| Compound | System | Functional | Remark | Internuclear distance r between the attacked aluminum and the leaving nitrogen [angstrom] | Separation between the Al under attack and the incoming molecule's Br [angstrom] | Distance d(Br–H) between the molecule's Br and the H being transferred [angstrom] | Distance of the transferred hydrogen atom from the leaving nitrogen atom [angstrom] |
|---|---|---|---|---|---|---|---|
| vitreous AlN | reaction Al-N + HBr → Al-Br + H-N of one molecule with one Al-N bond, at one 1.9 Å bond picked as typical, with the attacked Al bonded to 4 N, and the leaving N to 4 Al at angles of 112°, 116° and 121° to the bond, in the product | r²SCAN+rVV10 | a learned potential made the glass; other bonds change too; the molecule falls apart with no barrier; the attacked bond doesn't fully break | 1.91 | 2.76 | 2.24 | 1.03 |